## a-InGaZnO4 (cooling rate 3 K/ps), O atom (neighbours Ga at 1.83 Å (which has 5 O), In at 2.11 Å (5 O), In at 2.20 Å (6 O)), defect-free, quenched sample 1, 1 eV broadening, energy scale calibrated to ZnO's measured peak
r²SCAN with half a core hole results
remark: not checked against measurements; a learned potential made the glass
oxygen K-edge photoabsorption cross section at peak 1 of 2: 0.90 Mb
O K-edge XAS intensity at the top of peak 2 of 2 (as a cross section): 1.36 Mb